Calculations on a (001)-oriented GdNaO₂ surface [I4₁/amd] (sites: 1) with the study of adsorption in the RPA (on RPBE's orbitals and r2SCAN's structures) yield a RPA adsorption energy of CO of -0.40 eV.
With RPA, on RPBE's structures, we obtain for a (001)-oriented TcSrP surface [P4/nmm] (sites: 2) a RPA adsorption energy of CO of -1.08 eV.
Calculations on a (0001)-oriented Rh₆NdSb₄ surface [P6̄m2] with RPA, on RPBE's structures yield a RPA adsorption energy of CO of -2.07 eV.
With RPA, on RPBE's structures, we obtain for a (0001)-oriented Pt₅Ir surface [P3̄m1] (sites: 2) a RPA adsorption energy of CO of -1.34 eV.
With RPA, on RPBE's structures, we obtain for a (001)-oriented CuYSb₂ surface [P4/nmm] a RPA adsorption energy of CO of -0.50 eV.
Calculations on a (001)-oriented Ga₃Ni₂Ca₃ surface [Cmcm] (sites: 1) with RPA, on RPBE's structures yield a RPA adsorption energy of CO of -1.40 eV.
Calculations on a (112̄0)-oriented Al₂Rh₃Nb surface [P3̄m1] (sites: 2) with RPA, on RPBE's structures yield a RPA adsorption energy of CO of -1.22 eV.
With RPA, on RPBE's structures, we obtain for a (010)-oriented Nb₂BC surface [Cmcm] a RPA adsorption energy of CO of -3.05 eV.
Calculations on the (001) surface of YNiRuSi2 [I-4m2] with RPA, on RPBE's structures yield a RPA adsorption energy of CO of -1.37 eV.
With RPA, on RPBE's structures, we obtain for a (0001)-oriented Rh₃Sb₂ surface [P6̄m2] (sites: 2) a RPA adsorption energy of CO of -2.32 eV.
Calculations on a (0001)-oriented Au₃Pd₂Ca surface [P6/mmm] with RPA, on RPBE's structures yield a RPA adsorption energy of CO of -1.35 eV.
With RPA, on RPBE's structures, we obtain for a (100)-oriented BeTa₂B surface [P2₁/m] a RPA adsorption energy of CO of -3.87 eV.
With RPA, on RPBE's structures, we obtain for the (010) surface of BaAgPb4 [Cmcm] (remark: relaxed again to a volume 10% larger than its try's) a RPA adsorption energy of CO of -0.21 eV.
Calculations on a (010)-oriented Nb₄O₅ surface [Cmmm] (sites: 1) with RPA, on RPBE's structures yield a RPA adsorption energy of CO of -0.55 eV.
Calculations on the (001) surface of VW [Cmmm] (sites: 2) with RPA, on RPBE's structures yield a RPA adsorption energy of CO of -2.81 eV.
With RPA, on RPBE's structures, we obtain for the (010) surface of HfRh6Al5 [Cmmm] a RPA adsorption energy of CO of -1.34 eV.
Calculations on the (010) surface of Pt3CuAl [Cmcm] with RPA, on RPBE's structures yield a RPA adsorption energy of CO of -1.34 eV.
With RPA, on RPBE's structures, we obtain for a (311̄)-oriented Zr₂Sc₂N₃ surface [C2/m] a RPA adsorption energy of CO of -3.50 eV.
Calculations on a (001)-oriented CuHfGeAs surface [P4/nmm] with RPA, on RPBE's structures yield a RPA adsorption energy of CO of -0.77 eV.
With RPA, on RPBE's structures, we obtain for the (111) surface of VRh3 [Pm-3m] a RPA adsorption energy of CO of -1.57 eV.
Calculations on a (112)-oriented RuThSi₃ surface [I4mm] (sites: 2) with RPA, on RPBE's structures yield a RPA adsorption energy of CO of -1.77 eV.
Calculations on a (001)-oriented CrUC₂ surface [Pnma] with RPA, on RPBE's structures yield a RPA adsorption energy of CO of -2.10 eV.
Calculations on a (201)-oriented VTi₃C₄ surface [Cmmm] with RPA, on RPBE's structures yield a RPA adsorption energy of CO of -0.27 eV.
With RPA, on RPBE's structures, we obtain for the (112) surface of Tb2Ir2Cu [Immm] a RPA adsorption energy of CO of -1.91 eV.
Calculations on a (022̄1)-oriented Al₃NiZr₂ surface [R3̄m] with RPA, on RPBE's structures yield a RPA adsorption energy of CO of -1.61 eV.
With RPA, on RPBE's structures, we obtain for a (010)-oriented SnZnAg₆ surface [Pmm2] (sites: 2) (remark: relaxed again to a volume 8% larger than its try's) a RPA adsorption energy of CO of 0.02 eV.
With RPA, on RPBE's structures, we obtain for a (021)-oriented Ti₅MgN₆ surface [C2/m] (sites: 1) a RPA adsorption energy of CO of -1.04 eV.
Calculations on a (010)-oriented CrB-type RuTh surface with RPA, on RPBE's structures yield a RPA adsorption energy of CO of -1.60 eV.
Calculations on the (112) surface of YPt2Al2 [I4/mmm] with RPA, on RPBE's structures yield a RPA adsorption energy of CO of -0.56 eV.
With RPA, on RPBE's structures, we obtain for the (01-12) surface of Zr3N2 [R-3c] a RPA adsorption energy of CO of -1.81 eV.
With RPA, on RPBE's structures, we obtain for a (001)-oriented Au₂Pd₅Sb surface [I4/mmm] a RPA adsorption energy of CO of -1.06 eV.
Calculations on a (0001)-oriented NiPrSb surface [P6₃/mmc] with RPA, on RPBE's structures yield a RPA adsorption energy of CO of -2.01 eV.